The point defect V<sub>N</sub><sup>×</sup> in delta′-Ti<sub>2</sub>N (30-atom cell) was studied in GGA-PBEsol, where its N(E) within ~0.4 eV of E<sub>F</sub> equals 0.581 states/eV per atom.